## Ru thermal ALD process CpRu(CO)2Et/CH3OH on Ru(10-15), doses: 10 Pa for 2 s then 100 Pa for 10 s, with 5 s purges
a mean-field microkinetic model on rev-vdW-DF2 (worse than guessing on published processes) results
remark: this model missed its lab check; every site acts as a step edge in the model; the precursor already loosens a ligand as it lands; the model has no sink for the precursor's carbon, so any that stays limits growth; no growth of Ru, with solid C favoured; that may be false, as this functional puts deposition too far uphill
net areal density of Ru atoms added per cycle at 100 °C: 0.00 atoms/nm²
net areal density of Ru atoms added per cycle at 200 °C: 0.00 atoms/nm²
net areal density of Ru atoms added per cycle at 300 °C: 0.00 atoms/nm²
net areal density of Ru atoms added per cycle at 400 °C: 0.00 atoms/nm²